Q: What does r²SCAN give for LaPd₅P₂(103) surface in No. 71?
A: The surface energy γ is 1.08 J/m².

Task: estimate the r²SCAN result for Ta₄AlC₃ MAX phase(101̄0) surface.
Answer: Ead of F using r²SCAN -1.993 eV

Task: estimate the HSE result for In₂S₃ in No. 169.
Answer: computed min. direct gap 2.80 eV, computed band gap with SOC 2.77 eV, calculated density 4.01 g cm⁻³ and formation energy ΔEcp relative to the most competing phases 5 meV/atom
Experimentally, In2S3 (β, I41/amd) has a smallest direct gap of 2.03 eV (300 K, optical), a band gap of 2.0 eV and a density of 4.63 g/cm³ (300 K).

Task: estimate the r²SCAN result for Cu₂BeSnS₄ in No. 82.
Answer: E_f -0.63 eV per atom